Simulation summary

1. Ti3Si2 (P4/mbm), partner: Cu(111), face: (0 0 1): r²SCAN+rVV10 work of adhesion to Cu(111) by r2SCAN+rVV10 3.61 J/m²
2. tetragonal Ta8CoSi3 (tantalum cobalt silicide) (P422), partner: Cu(111): r²SCAN+rVV10 work of adhesion to Cu(111) by r2SCAN+rVV10 4.58 J/m², wetting ratio with Cu(111) by r2SCAN+rVV10 1.23